| crystal | symmetry | case | method | remark | result | expt. |
|---|---|---|---|---|---|---|
| Ba$_4$TeSe$_2$S (001) | Imma | outermost layer Ba$_2$SeS, subsurface Ba$_2$TeSe, from the bulk band edges | hybrid DFT (HSE06) | - | E$_{vac}$ − E$_{VBM}$ 4.43 eV | - |
| BaGa2B2O7 | Cmcm | (111) surface, ending in half a plane of O over GaB, O, O, half a plane of O and BO, from the bulk band edges | hybrid DFT (HSE06) | - | conduction band minimum below the vacuum level 2.57 eV | - |
| baddeleyite-type niobium(V) oxynitride | - | O on the N site | r2SCAN with HSE06 band edges | - | (0/+) donor level below the conduction band 0.02 eV | - |
| CsTbZnSe$_3$ | Cmcm | vacancy on the Zn sublattice | r2SCAN+rVV10 with HSE06 band edges | 4f levels left out | (0/2+) transition level above the valence band 0.26 eV; (0/2+) transition level below the conduction band 2.73 eV; (2-/-) double acceptor level above the valence band 1.05 eV; (2-/-) double acceptor level below the conduction band 1.94 eV | - |
| Ba$_3$VO$_5$ (110) | I4/mcm | outermost layer 2 O, subsurface Ba$_2$V$_2$O$_4$, from the bulk band edges | hybrid DFT (HSE06) | - | conduction band minimum below the vacuum level 1.88 eV | - |
| Hg$_2$ZnSe$_3$ | Cc | neutral vacancy on the Se sublattice, 4a site (0.12, 0.26, 0.89), Se-rich conditions | r2SCAN+rVV10 | - | formation energy before relaxation 3.27 eV | - |
| Y2Ge2O7 | P43212 | neutral O vacancy, site 4a at 0.2 0.2 0, O-rich | DFT (r2SCAN) | - | ΔE$_f$ 3.81 eV | - |
| Ca$_2$SeS (10$\bar{1}$7) | R$\bar{3}$m | outermost layer half a layer of Se, subsurface Ca, from the bulk band edges | DFT (r2SCAN) | - | E$_{vac}$ − E$_{VBM}$ 5.43 eV | - |
| Sr$_6$YGa(BO$_3$)$_6$ (31$\bar{4}$2) | R$\bar{3}$ | outermost layer Sr (out of Sr$_3$B$_3$O$_4$), subsurface O, half a layer of O, half a layer of O, Sr$_2$B$_3$O$_4$ (out of Sr$_3$B$_3$O$_4$) and 2 O, from the bulk band edges | hybrid DFT (HSE06) | - | E$_{vac}$ − E$_{VBM}$ 6.62 eV | - |
| Zr3Ge | P42/n | (001) surface, ending in Zr over Zr and ZrGe | DFT (r2SCAN) | - | electron work function 3.28 eV | - |
| AuInO$_2$ (01$\bar{1}$2) | R$\bar{3}$m | outermost layer O, subsurface AuIn | DFT (r2SCAN) | - | computed E$_g$,surf 0.27 eV | - |
| CaO$_2$ (calcium dioxide) | C2/c | (110) face, outermost layer CaO, subsurface 2 O, from the bulk band edges | DFT (r2SCAN) | - | conduction band minimum below the vacuum level 1.16 eV | - |
| CaF2-type cobalt disilicide (100) | - | outermost layer half a layer of Co, subsurface 2 Si | DFT (r2SCAN) | - | electron work function 4.11 eV | CoSi2 (Fm-3m): work function = 4.4 eV (approximate mid-value of reported values) |
| MgAl$_2$SiN$_4$ | I$\bar{4}$2m | substitutional B on the Si site | r2SCAN with HSE06 band edges | further charges may be stable | number of unpaired electrons (q = 0) 1; number of unpaired electrons (q = -1) 0.00 | - |
| Ni2CuZn3 | P4/mmm | (001) surface, ending in Cu over Zn and, on the other side, ending in Zn over Ni, Zn and Ni | DFT (r2SCAN) | - | average surface energy 1.44 J m⁻²; mean tensile surface stress τ (in-plane average) 1.9 N/m | - |
| MgGeP2 | I-42d | O on P's site | r2SCAN with HSE06 band edges | - | (0/+) donor level above the valence band 0.45 eV; (0/+) donor level below the conduction band 1.66 eV; (-/0) acceptor level above the valence band 1.24 eV; (-/0) acceptor level below the conduction band 0.87 eV | - |
| ZnGa$_2$S$_4$ (zinc gallium sulfide) | P$\bar{4}$2m | vacancy on the Zn sublattice | hybrid DFT (HSE06) | further charges may be stable | (0/2+) transition level above the valence band 0.92 eV; (0/2+) transition level below the conduction band 2.26 eV; (2-/0) transition level above the valence band 1.56 eV; (2-/0) transition level below the conduction band 1.62 eV | - |
| ZnSiAsP | Cc | substitutional Al on the Si site, in the growth limit that most favours this defect | r2SCAN with HSE06 band edges | - | energy of defect formation with the Fermi level at the gap centre -0.03 eV | - |
| SrNi(SeO$_4$)$_2$ (10$\bar{1}$4) | R$\bar{3}$ | outermost layer O, subsurface O and O | r2SCAN+U | - | γ$_{surf}$ 0.34 J m⁻² | - |
| Cs$_3$NpO$_2$Cl$_4$ (11$\bar{1}$) | C2/c | outermost layer Cs$_2$Cl, subsurface 2 Cl | r2SCAN+rVV10 | - | γ$_{surf}$ 0.26 J m⁻² | - |
| Sc$_3$IrGa$_3$Ge$_2$ (10$\bar{1}$0) | P$\bar{6}$2m | outermost layer Sc, subsurface Ge | DFT (r2SCAN) | - | half the trace of the surface stress tensor (tensile positive) 1.5 N/m | - |
| zinc-blende indium monophosphide | - | substitutional O on the P site next to substitutional Se on the P site | DFT (r2SCAN) | the host may rearrange around O_P–Se_P(0) | metastable (0/+) donor level above the valence band 0.64 eV | - |
| α-molybdic anhydride | Pnma | substitutional Ta on the Mo site | r2SCAN+rVV10 with HSE06 band edges | further charges may be stable | number of unpaired electrons (q = +2) 1; number of unpaired electrons (q = 0) 1; number of unpaired electrons (q = -1) 0.00 | - |
| Mg2Ni3P | R-3m | (01-12) surface, ending in half a plane of NiP over Mg | DFT (r2SCAN) | - | electron work function 3.92 eV | - |
| Y$_2$MgCu$_2$ (100) | P4/mbm | outermost layer Y, subsurface Cu | DFT (r2SCAN) | - | electron work function 3.29 eV | - |
| Sc$_2$Mn$_2$GeSiC (010) | Cm | outermost layer Sc$_2$Mn$_2$GeSiC, subsurface Sc$_2$Mn$_2$GeSiC | DFT (r2SCAN) | - | electron work function 3.87 eV | - |
| Ba$_6$In$_5$N (0001) | R$\bar{3}$c | outermost layer half a layer of In, subsurface 3 Ba | DFT (r2SCAN) | - | displacement of surface indium atoms away from the middle of the slab -0.15 Å | - |
| CaPtSb (001) | Pnma | outermost layer Ca, subsurface PtSb | DFT (r2SCAN) | - | electron work function 2.91 eV | - |
| Sr3W2O9 | C2/c | La on Sr's site, site 4e at 0 0.24 0.25 | r2SCAN with HSE06 band edges | further charges may be stable | (0/+) donor level above the valence band 3.71 eV; (0/+) donor level below the conduction band 0.59 eV | - |
| HfZrO$_4$ (hafnium zirconate) | - | Cu hopping between interstitial positions, ordered ferroelectric, charge state +1 | CCSD(T) embedded in RPA+ | this method missed its lab check | barrier height for migration in the [1 0 0] direction 1.12 eV | - |
| CsAsSe$_2$ | Pbca | vacancy on the Se sublattice, 8c position, (x, y, z) = (0.14, 0.03, 0.42) | hybrid DFT (HSE06) | further charges may be stable | (0/+) donor level above the valence band 0.60 eV; (0/+) donor level below the conduction band 1.40 eV | - |
| YbOs$_2$Si$_2$ | I4/mmm | Os–Si antisite pair, charge: 0 | DFT (r2SCAN) | - | antisite pair formation energy (nearby sites) 2.49 eV | - |